Calculated properties

Ta (space group Im-3m), substitutional Re (Ta site) at the 1/2⟨111⟩ dislocation of screw character, Burgers vector 1/2⟨111⟩, line along ⟨111⟩, one defect per 8.5 Å of line | GGA-PBEsol | shortest bond length of Re at the dislocation core: 2.72 Å | net charge of Re at the dislocation core from Löwdin population analysis: 0.19 e | distance r from the core center, most stable site: 5.8 Å | percentage excess in Voronoi volume at its preferred site in the pristine core: -0.3 %
amorphous In-Ga-Zn-O (In:Ga:Zn = 1:1:4), Zn atom (bonded to 4 O; 3.40 Å from the defect) at interstitial H (charge -1; as a hydroxyl; nearest metals Ga at 2.5 Å, Zn at 2.6 Å, Zn at 2.6 Å, Zn at 2.9 Å and Ga at 2.9 Å) | r²SCAN (remark: such values missed their lab check; a learned potential made the glass; it may ionize in a larger cell; metals trap two of the electrons, and in HSE06 such forms are almost never as stable as charge +1) | ⁶⁷Zn NQCC (C_Q): -13.5 MHz | quadrupolar asymmetry parameter ηQ: 0.84
TaN/o-Hf0.5Zr0.5O2/TaN stack in short circuit ((001)-oriented Pca2_1 film, Ta-terminated (111) electrodes), 8 cation planes thick, ordered alloy, rock-salt TaN strained to fit the film, abrupt single-domain model, polarization counted from cubic fluorite, with 1/2 O removed and 1/2 F added for each outermost cation at its top interface, polarized toward the top interface, at the interface that the polarization points away from | r²SCAN+rVV10 (remark: not checked against measurements; an electrode reconstructed) | d_int (last cation plane of the film to first plane of the electrode): 2.84 Å | out-of-plane buckling of the electrode's atomic layer adjacent to the film: 0.15 Å | areal Bader charge density of the nearer half of the electrode: 5.01 e/nm² | mean Bader charge q_Bader of the film's outermost O: -1.36 e | height of the film's outermost O atom relative to its last cation plane: 1.66 Å
hexagonal BN, N(B)–V(B) center, at the measured lattice, charge +1, spin 1, about C2v symmetry, nucleus: B with 3 N at 1.42 to 1.44 Å, 2.5 Å from the atom with the most spin, mean of 2 alike | PBEsol on HSE06 geometries | ¹¹B Fermi contact term A_iso: -1.19 MHz | b(¹¹B) (A∥ = a + 2b): -0.61 MHz | ¹¹B quadrupolar coupling constant CQ: 3.28 MHz | atomic spin population (Voronoi partitioning): 0.025 electrons
shorted capacitor of polar (Pca21) Hf0.5Zr0.5O2 (001) on Ti-ended TiN(111) and under Al(111), 8 cation planes thick, ordered alloy, rock-salt TiN and fcc Al strained to fit the film, abrupt single-domain model, polarization counted from cubic fluorite, polarized away from the top interface, at the interface that the polarization points toward | r²SCAN+rVV10 (remark: not checked against measurements; the top electrode is strained by up to 6.9%; an electrode reconstructed; the film became distorted at an interface; the film reconstructed here) | surface density of contacts between the film's Zr and the electrode's Ti: 12.6 per nm² | min. contact length (film Zr to electrode Ti): 2.88 Å | average Zr(film)–Ti(electrode) contact distance: 3.31 Å
bare (111)-oriented Rh, band of the C-H stretch of CH bonded to two C and Rh (the lower in wavenumber of 2 such; one mode per cell) at the reacting site after the step RuCp2 → Ru(C5H5)* + C5H5*, 1.0 nm² cell | r²SCAN+rVV10 (remark: the product may have lower forms) | mean internuclear distance r of the bonds taking part in the stretch: 1.089 Å | axial component of the bond's Cartesian interatomic force constant: 31.3 eV/Å²
amorphous In-Ga-Zn-O (In:Ga:Zn = 5:1:6), O atom (bonded to 1 In and 3 Zn; 3.18 Å from the defect) at an O vacancy holding one H (charge +1; as H on metal; the missing O was bonded to 3 In and 1 Zn; nearest metals Zn at 2.0 Å, In at 2.3 Å, In at 2.4 Å, In at 2.8 Å and In at 2.8 Å) | r²SCAN (remark: not checked against measurements; a learned potential made the glass; without the cell's charged background, about 0.2 eV higher per unit of positive charge; with the core hole its sign may differ) | initial-state contribution to the O 1s binding energy shift from the average over O atoms in the defect-free film: 0.22 eV | initial-state contribution to the O 1s binding energy shift, referenced to the same atom with no defect present: 0.00 eV
reaction AlH3(N(CH3)3)* → AlH3* + N(CH3)3* on Al/Ir-terminated IrAl(110) precovered with 6.8 Cl per nm², 1.02 nm² cell | harmonic transition-state theory on optB88-vdW//rev-vdW-DF2 (remark: the same calculation in rev-vdW-DF2 missed its lab check on clean surfaces' barriers; any barrier to entering the layer is left out; may be too fast, as any rise to the separated fragments isn't counted) | log10 of the probability of reaction per impinging gas molecule at 300 °C, provided the layer does not block it: 0.0
hydrogen interstitial (H_i) in a-In-Ga-Mg-O with In:Ga:Mg = 1:1:1, mean over sites | HSE (remark: a learned potential made the glass; not checked against measurements; only 9 of 18 sites gave a value; a larger cell would probably lower r2SCAN's barrier at some sites) | minimum barrier for a single hop converting M–H to hydroxyl, q = -1: 1.15 eV
a-Si:H with C_H = 10 at.% (simulation cell: H12Si108), one Kr atom, at one cell's bottleneck, in a ring of 8 Si atoms, centred 1.65 Å from the nearest atom of the undisturbed glass, closest contact Kr to H 2.54 Å | r²SCAN+rVV10 (remark: not checked against measurements; a learned potential made the glass; bonds of the glass change; a lower path may be missing) | percolation barrier for permeation through the glass, measured from the free gas: 5.95 eV | ETS − E_min for diffusion (TS: highest point of the easiest path through the glass, min: lowest-energy site): 5.76 eV | ΔE_ZPE for the barrier to permeation: 0.02 eV
Ge(100)-(2×1) surface made up of H–Ge–Ge–SH dimers with all SH groups on one side of the row, gain peak (mostly the antisymmetric deformation of CH3 bonded to N; the lower in wavenumber of 2 such) in the infrared difference spectrum (after less before, reacting groups only, field normal to the surface, 20 cm-1 line width) of the step S-H* + Hf(NMe2)4 → S-Hf(NMe2)3* + HNMe2, 1.3 nm² cell | r²SCAN+rVV10 (remark: the product may have lower forms) | harmonic frequency: 1462 cm-1
cubic Y2O3, Hf(Y)–N(O) center, charge 0, on the Y site with 6 O at 2.25 to 2.33 Å | r²SCAN (remark: such values missed their lab check) | O 1s initial-state CLS (binding-energy scale, perfect-crystal reference) of one atom at a distance of 3.7 Å from the defect centre: -0.09 eV
(2×1) Si(100) with Cl on every dimer atom, one each, etch step (*Si)2(*SiCl)SiCl + Br(g) → Si-Br-Si, with the radical bridging the two atoms whose bond has parted (Br• breaking the Si-Si dimer bond), 1.18 nm² cell | HSE06-D3(BJ)//r²SCAN+rVV10 (remark: not checked against measurements; without the halogen atom's spin-orbit coupling) | E_ads before reaction (negative = bound): -0.22 eV
a-Ga-Zn-O (cation ratio Ga:Zn = 1:2), O atom (bonded to 2 Ga and 2 Zn; 2.92 Å from the defect) at interstitial H (charge -1; as a hydroxyl; nearest metals Ga at 2.4 Å, Ga at 2.6 Å, Zn at 2.6 Å, Zn at 2.8 Å and Zn at 3.0 Å) | HSE06 on r²SCAN geometries (remark: such values missed their lab check; a learned potential made the glass; metals trap two of the electrons, and in HSE06 such forms are almost never as stable as charge +1) | C_Q(¹⁷O): 3.44 MHz
WS2 (tungsten sulfide), S recoil, 2H polytype, bonded to 3 W, 150-atom cell at 0 K, at r2SCAN+rVV10's lattice, kicked along [-1 0.24 0.76 0.03], 38° from pointing at a bonded neighbour, on a line that passes 0.9 Å from the S atom 3.0 Å ahead | r²SCAN molecular dynamics (remark: not checked against measurements; from the kinematics of one head-on collision with a free atom) | E_min of H ions to transfer Ed (any surviving defect): 167 eV | E_min of He ions to transfer Ed (any surviving defect): 49.9 eV | E_min of B ions to transfer Ed (any surviving defect): 26.1 eV | E_min of F ions to transfer Ed (any surviving defect): 21.1 eV | E_min of Ar ions to transfer Ed (any surviving defect): 19.9 eV | E_min of As ions to transfer Ed (any surviving defect): 23.5 eV
OH-terminated SiO2(101) (α-cristobalite, single silanols, 4.9 OH nm⁻²), etch step (*O)SiF2(CH3) + HCl(g) → *OH + SiClF2(CH3)(g) (HCl breaking the last Si-O back bond), 1.63 nm² cell | transition-state theory on rev-vdW-DF2//r²SCAN+rVV10 (remark: r2SCAN+rVV10 missed its lab check on barriers) | base-10 logarithm of the reaction rate in s⁻¹ per unoccupied site, starting from the gaseous reactant at 1 Torr and 25 °C: -14.2 | base-10 logarithm of the reaction rate in s⁻¹ per unoccupied site, starting from the gaseous reactant at 1 Torr and 250 °C: -7.3 | base-10 logarithm of the reaction rate in s⁻¹ per unoccupied site, starting from the gaseous reactant at 1 Torr and 600 °C: -3.6 | log₁₀ of the surface reaction rate constant k (s⁻¹) from the adsorbed state at 25 °C: -9.1 | log₁₀ of the surface reaction rate constant k (s⁻¹) from the adsorbed state at 250 °C: -0.3 | log₁₀ of the surface reaction rate constant k (s⁻¹) from the adsorbed state at 600 °C: 4.4